Crystal & Symmetry & Case & Method & Calculated E$_g$^dir [eV] \\
\hline
B$_2$Cl$_3$I$_3$ & P$\bar{6}$ & at 1 GPa & GW (G₀W₀@PBEsol) & 4.673 \\